DFT results

DFT-PBEsol predicts that K migration by the interstitial mechanism in wurtzite AlN in P63mc (path: the lowest for long-range travel within one plane, charge +1) (remark: depends on the cell's size; a rival form or path lies close; not checked against measurements) has a lowest principal value of the migration dipole tensor, P_saddle − ⟨P_ground⟩ with the ground state averaged over its orientations (positive when it dilates the lattice) of -5.4 eV, a second-largest eigenvalue of the migration dipole tensor P_sad − ⟨Pgs⟩, ground state averaged over its orientations, positive sign for dilation of 11.4 eV and a largest principal value of the saddle-point elastic dipole tensor relative to the orientationally averaged ground-state dipole tensor (positive for lattice expansion) of 12.8 eV. DFT-HSE06 gives H(i) diffusion in o-hafnium dioxide in Pca2_1 (path: the lowest for long-range travel along one line, charge -1) (remark: not checked against measurements) a lowest principal value of the migration dipole tensor, P_saddle − ⟨P_ground⟩ with the ground state averaged over its orientations (positive when it dilates the lattice) of -14.1 eV, a second-largest eigenvalue of the migration dipole tensor P_sad − ⟨Pgs⟩, ground state averaged over its orientations, positive sign for dilation of -1.8 eV and a largest principal value of the saddle-point elastic dipole tensor relative to the orientationally averaged ground-state dipole tensor (positive for lattice expansion) of 7.0 eV.